| formula | case | method | remark | shortest O–Zr bond length [Å] | max. O-Zr bond distance [Å] | interatomic distance of the O-Ta bond (substrate to adsorbate) [Å] |
|---|---|---|---|---|---|---|
| hydroxylated monoclinic ZrO2(-111), with 4.5 bridging OH per nm² | surface O atom (bonded to 3 Zr, and to Ta of the adsorbate; 0.8 Å below the adsorbate-free surface's top heavy atom) beside the adsorbed product of the step O-H* + TaCl5 → O-TaCl4* + HCl, coverage 0.75 per nm² | r2SCAN+rVV10 | the product may have lower forms | 2.17 | 2.58 | 2.00 |